With DFT-LDA, we obtain for magnesium cadmium zinc selenide (MgCd2ZnSe4) (P-42m) a hole mass (harmonic mean over directions) of 0.252 m_e.

Calculations on magnesium indium nitride (Mg6In2N) (P4/mmm) with HSE06 hybrid DFT (remark: doubtful: the average over energy may be far from the value at the Fermi level itself, and can even change the other way) yield a density of states within about 0.2 eV of the Fermi level of 0.272 states/eV per atom.

With r2SCAN meta-GGA, we obtain for strontium hafnium telluride (Sr2HfTe4) (Pbam) (remark: without LO-TO splitting) a top optical phonon of 165 cm⁻¹.

Calculations on Cd2AgAlTe4 (I-42m) with GGA-PBEsol (remark: without LO-TO splitting) yield a top optical phonon of 298 cm⁻¹.

Calculations on TaNb2CN2 (Cm) with GGA-PBEsol yield an energy of formation of -1.00 eV per atom.

With DFT-LDA, we obtain for HfSiS4 (I4_1/amd) a hole mass (harmonic mean over directions) of 0.953 m_e.

With PET-OMat-S (machine-learned potential), we obtain for cadmium mercury zinc telluride (CdHg2Zn2Te5) (R3m) an elastic constant C44 of 13.86 GPa, a Poisson's ratio (Hill average) of 0.314, a longitudinal speed of sound in a polycrystal of 3.002 km/s, a transverse speed of sound in a polycrystal of 1.563 km/s and an elastic Debye temperature of 161.1 K.

Calculations on magnesium lead sulfide (MgPb2S3) (Immm) with HSE06 hybrid DFT yield a mean electron mass of 0.26 electron masses.

Calculations on Ta2NiIrPt2Zn2 (C222) (biaxially strained by -0.8% in the (001) plane) with r2SCAN meta-GGA (remark: without LO-TO splitting) yield a top optical phonon of 231 cm⁻¹.

Calculations on lanthanum lutetium niobium oxide (LaLuNb2O8) (Cm) with r2SCAN+D3(BJ)-ATM (remark: doubtful: it includes the strain energy of another functional's geometry) yield an energy of formation of -3.35 eV per atom.

Calculations on TiBr2 (titanium dibromide) (R3m) (using the TiCl2 cell parameters) with r2SCAN+D3(BJ) yield a lowest optical phonon at the zone centre (negative if imaginary) of 145.6 cm⁻¹.

Calculations on ordered ZnS0.8Te0.2 (I-4m2) with PBEsol+D3 yield a volume of 20.7 Å³ per atom.

Calculations on lithium iridium sulfide (LiIrS2) (P3m1) with HSE06 hybrid DFT yield a density of 6.389 g/cm³, a mean distance to the nearest neighbour of 2.386 Å, a lattice constant a of 3.616 Å, a lattice constant c of 6.042 Å and a mean distance from the Li site to its first shell of neighbours of 2.382 Å.

Calculations on intermetallic K3Ag3Bi2 (R-3m) with r2SCAN-L yield a mean electron mass of 0.25 electron masses.

With GGA-PBEsol, we obtain for Mg2Sc6BO (Fm-3m) a bulk modulus of 80 GPa.

Calculations on lutetium bismuth oxide (LuBiO4) (P2/c) with GGA-PBEsol yield a bulk modulus of 143 GPa.